Crystal, Case, Theory, Remark, Result
CCHCHCHC adsorbed on Al/Sc-terminated Al3Sc(111), -, rev-vdW-DF2, this method missed its lab check, formation energy (against CH4(g) and H2(g)) 6.02 eV
Cp adsorbed on Ru(10-11), -, r2SCAN+rVV10//rev-vdW-DF2, the same calculation in rev-vdW-DF2 missed its lab check, formation energy (against CH4(g) and H2(g)) 3.70 eV
self-trapped holes (a peroxide at charge +2) in amorphous Ga2O3, "on atoms within a few Å of an O site at the top of the valence band, originally bonded to Ga at 1.78 Å, Ga at 1.92 Å, Ga at 1.94 Å, Fermi level at the conduction band minimum, against the perfect film", HSE06 (relaxed in HSE06), "a learned potential made the glass; not checked against measurements, and a related check on crystals missed; one site in one model; a lower form of another sort isn't counted", formation energy (charge +1) 2.89 eV
HCOO adsorbed on the Mo(110) surface precovered with 7.1 × 10^14 F atoms/cm², simulation cell of 1.12 nm² in the surface plane, optB88-vdW//rev-vdW-DF2, "the same calculation in rev-vdW-DF2 missed its lab check on clean surfaces; the layer rearranges into a higher form than its reference, and a lower one may exist", "formation energy (against H2O(g), CH4(g) and H2(g)) 0.20 eV; change in adsorption energy from the clean surface (positive if weaker) 0.45 eV"